Simulation summary

[r2SCAN meta-GGA] hexagonal RbSrSb (P6_3/mmc, No. 194): lowest optical phonon at the zone centre (negative if imaginary) = 64.59 cm⁻¹